At the LAK on r2SCAN geometries level, an O atom (bonded to 3 In and 1 Zn; 3.52 Å from the defect) at interstitial H (charge +1; as a hydroxyl; nearest metals In at 2.5 Å, In at 2.5 Å, In at 3.0 Å, In at 3.0 Å and In at 3.0 Å) in amorphous 5:1:3 indium-gallium-zinc oxide (remark: such values missed their lab check; a learned potential made the glass) shows a quadrupole coupling C_Q of ¹⁷O of 2.04 MHz. According to transition-state theory on r2SCAN+rVV10, the reaction Si-N + NH3 → Si-NH2 + H-N of one molecule with one Si-N bond in Hf$_2$Si$_2$O$_5$N$_2$ in the amorphous state (cleavage of one typical 1.7 Å bond between the attacked Si (bonded to 2 O, 2 N) and N (bonded to 3 Si, at 122° and 123° to the cleaved bond)) (remark: not checked against measurements; a learned potential made the glass; other bonds change too; includes the molecule's move from another atom, where it may react more easily; rough, as the saddle's unstable mode wasn't resolved; the attacked bond doesn't fully break; a higher saddle may lie on the way; no tunnelling or back reaction) has a log10 of the prefactor in s⁻¹ (including the zero-point term, 25 °C) of 13.7, a log10 of the prefactor in s⁻¹ (including the zero-point term, 400 °C) of 12.9 and a log10 of the prefactor in s⁻¹ (including the zero-point term, 900 °C) of 12.6.